Compound  Symmetry  Theory  Result
Al<sub>2</sub>BaGe<sub>2</sub>O<sub>8</sub>  P-3  PBEsol  VRH shear modulus G 30.82 GPa; E<sub>Hill</sub> 82.21 GPa; elastic stiffness c11 142.6 GPa; elastic stiffness c12 72.20 GPa; elastic stiffness c13 53.23 GPa
Y2SbTe  R3m  PET-MAD-S 1.6 (machine-learned potential)  VRH shear modulus G 31.69 GPa; E<sub>Hill</sub> 80.50 GPa; elastic stiffness c11 93.64 GPa; elastic stiffness c12 33.75 GPa; elastic stiffness c13 42.81 GPa; elastic stiffness c33 101.4 GPa
Sr<sub>2</sub>CsO<sub>6</sub>I  R3  SevenNet-0 (machine-learned potential)  VRH shear modulus G 25.21 GPa; E<sub>Hill</sub> 66.12 GPa; elastic stiffness c11 106.8 GPa; elastic stiffness c12 51.46 GPa; elastic stiffness c13 36.39 GPa; elastic stiffness c33 76.33 GPa
Cs<sub>3</sub>TeO<sub>3</sub>F<sub>3</sub>  R3  PBEsol  VRH shear modulus G 10.51 GPa; E<sub>Hill</sub> 28.33 GPa; elastic stiffness c11 45.38 GPa; elastic stiffness c12 26.46 GPa; elastic stiffness c13 25.78 GPa
Te<sub>5</sub>Se<sub>3</sub>O<sub>18</sub>  R3  rVV10  VRH shear modulus G 23.39 GPa; E<sub>Hill</sub> 60.52 GPa; maximum phonon frequency at Γ (simulation cell) 727.1 cm-1; E<sub>mix</sub> (ref. Te<sub>4</sub>O<sub>9</sub> and Se<sub>4</sub>O<sub>9</sub>, both R-3) -25.71 meV atom⁻¹; polycrystalline Poisson's ratio ν (Hill average) 0.294
ZrCuGeSi  P4/nmm  SevenNet-l3i5 (machine-learned potential)  VRH shear modulus G 51.19 GPa; E<sub>Hill</sub> 134.7 GPa; elastic stiffness c11 187.1 GPa; elastic stiffness c12 93.40 GPa; elastic stiffness c13 96.90 GPa; elastic stiffness c33 153.6 GPa
NbIrPb  F-43m  PBEsol  VRH shear modulus G 58.86 GPa; E<sub>Hill</sub> 158.9 GPa; elastic stiffness c11 255.0 GPa; elastic stiffness c12 136.1 GPa; elastic stiffness c44 58.45 GPa
Zr2Nb4C3  P-3m1  PET-OMAD-S (machine-learned potential)  VRH shear modulus G 56.55 GPa; E<sub>Hill</sub> 152.0 GPa; elastic stiffness c11 312.5 GPa; elastic stiffness c12 91.82 GPa; elastic stiffness c13 91.84 GPa; elastic stiffness c33 286.2 GPa
Cd<sub>3</sub>FeSe<sub>4</sub>  P-42m  MACE-MPA-0 (machine-learned potential)  VRH shear modulus G 10.46 GPa; E<sub>Hill</sub> 28.96 GPa; maximum phonon frequency at Γ (simulation cell) 187.3 cm-1; polycrystalline Poisson's ratio ν (Hill average) 0.384; longitudinal wave speed c<sub>L</sub> in a polycrystal 3.262 km/s; aggregate shear-wave velocity V<sub>S</sub> 1.417 km/s
InYF<sub>4</sub>  C2/c  PET-MAD-S 1.6 (machine-learned potential)  VRH shear modulus G 15.16 GPa; E<sub>Hill</sub> 35.22 GPa; polycrystalline Poisson's ratio ν (Hill average) 0.162; longitudinal wave speed c<sub>L</sub> in a polycrystal 2.995 km/s; aggregate shear-wave velocity V<sub>S</sub> 1.903 km/s; Debye temperature (elastic) 235.6 K
NbTi3Si2Ge2  Pmmm  MACE-MPA-0 (machine-learned potential)  VRH shear modulus G 49.21 GPa; E<sub>Hill</sub> 131.6 GPa; polycrystalline Poisson's ratio ν (Hill average) 0.337; longitudinal wave speed c<sub>L</sub> in a polycrystal 5.905 km/s; aggregate shear-wave velocity V<sub>S</sub> 2.926 km/s; Debye temperature (elastic) 389.5 K
AlFe<sub>6</sub>Ge  P4/mmm  PET-OMat-S (machine-learned potential)  VRH shear modulus G 59.10 GPa; E<sub>Hill</sub> 155.1 GPa; elastic stiffness c11 166.5 GPa; elastic stiffness c12 124.3 GPa; elastic stiffness c13 121.7 GPa; elastic stiffness c33 170.7 GPa
Pb<sub>3</sub>Sn<sub>2</sub>S<sub>3</sub>Se<sub>2</sub>  R-3m  PET-MAD-S 1.6 (machine-learned potential)  VRH shear modulus G 25.47 GPa; E<sub>Hill</sub> 65.75 GPa; elastic stiffness c11 85.38 GPa; elastic stiffness c12 30.41 GPa; elastic stiffness c13 41.96 GPa; elastic stiffness c33 72.08 GPa
MnSTe  F-43m  PET-OMat-S (machine-learned potential)  VRH shear modulus G 31.12 GPa; E<sub>Hill</sub> 78.16 GPa; elastic stiffness c11 89.15 GPa; elastic stiffness c12 35.41 GPa; elastic stiffness c44 34.33 GPa; polycrystalline Poisson's ratio ν (Hill average) 0.256
ordered Mg<sub>2</sub>NCl<sub>0.5</sub>I<sub>0.5</sub>  R-3m  PET-OMat-S (machine-learned potential)  VRH shear modulus G 43.25 GPa; E<sub>Hill</sub> 108.8 GPa; elastic stiffness c11 183.3 GPa; elastic stiffness c12 39.77 GPa; elastic stiffness c13 27.54 GPa; elastic stiffness c33 130.3 GPa
AuSc<sub>2</sub>Hf  P4/mmm  PET-OMat-S (machine-learned potential)  VRH shear modulus G 36.26 GPa; E<sub>Hill</sub> 94.83 GPa; elastic stiffness c11 129.1 GPa; elastic stiffness c12 53.29 GPa; elastic stiffness c13 70.30 GPa; elastic stiffness c33 96.42 GPa